Calculated properties

Q: What does optPBE-vdW give for Sr3Gd4O9 [No. 146]?
A: The largest spin moment on one atom is 6.772 μB.

Task: estimate the PBEsol+SOC result for UGeO4 [No. 88].
Answer: largest spin moment on one atom 1.608 μB and largest orbital moment on one atom, in size 2.177 μB